InGa3Al2P6 in R3, +0.5% [1-100] uniaxial strain / PBEsol / mean electron effective mass 0.14 electron masses
Sc5AlIn2N8 in P2, biaxially strained by -2.25% in the (001) plane / PBE (remark: doubtful) / mean electron effective mass 0.45 electron masses
rock-salt MgS / PBEsol / mean electron effective mass 0.34 electron masses
Zn6Se5Te in P3m1 / revPBE / mean electron effective mass 0.10 electron masses
ScSbSeTe2, two-dimensional (2D) nanosheet, biaxial strain ε∥ = +1% / GLLB-SC / mean electron effective mass 0.32 electron masses
MgCdZnO3 in P3m1 / PBE+D3(BJ) / mean electron effective mass 0.19 electron masses
ScAlGa2N4 in Pm / r²SCAN+D3(BJ) / mean electron effective mass 0.28 electron masses
PbGeCl4 in R-3m / PBEsol / mean electron effective mass 0.48 electron masses
TiSi3O8 in R-3m, biaxially strained by -2.25% in the (11-20) plane / PBEsol (remark: doubtful) / mean electron effective mass 3.53 electron masses
KLiH2S2 in P-4m2 / RPBE+D3 / mean electron effective mass 0.49 electron masses
PbZnS2 in P3m1 / r2SCAN / mean electron effective mass 0.45 electron masses
Ga3B2N5 in I-4m2, shear strain of +1.5% between the [001] and [110] directions / r2SCAN / mean electron effective mass 0.34 electron masses
AlSe, two-dimensional (2D) nanosheet / LDA (remark: doubtful) / mean electron effective mass 0.49 electron masses
InGaAl2O6 in R3, +1.6% biaxial strain in (0001), no Poisson relaxation / PBE / mean electron effective mass 0.26 electron masses
Ge4SSeTe2 in Cm / rev-vdW-DF2 / mean electron effective mass 0.25 electron masses
TiO2 in P42/nmc, on the lattice of HfO2 / r2SCAN / mean electron effective mass 0.77 electron masses [lab value: unstrained TiO2 (anatase, I41/amd): electron mass 1 m_e (approximate)]
BiSbO4 in P21/c, biaxially strained by -3% in the (001) plane / PBE+D3(BJ) / mean electron effective mass 0.44 electron masses
Bi2InGaO6 in P-6m2 / r2SCAN / mean electron effective mass 0.40 electron masses
AlGa2N3 in Cc, ε = -1.5% along [100], all other strain components zero / TASK / mean electron effective mass 0.25 electron masses
In3GaSe3S, two-dimensional (2D) nanosheet, biaxial strain ε∥ = -2.4% / r2SCAN (remark: doubtful) / mean electron effective mass 0.63 electron masses
Al4PSb3 in Pmm2, biaxially strained by +2% in the (001) plane / PBE+D3 / mean electron effective mass 0.18 electron masses
InAl3Sb4 in Amm2 / PBE / mean electron effective mass 0.05 electron masses
rhombohedral CrBr3, biaxially strained by -1% in the (0001) plane / rev-vdW-DF2 (remark: doubtful) / mean electron effective mass 1.68 electron masses
GeC7 in P-43m, +1% biaxial strain in (001), no Poisson relaxation / PBEsol / mean electron effective mass 0.42 electron masses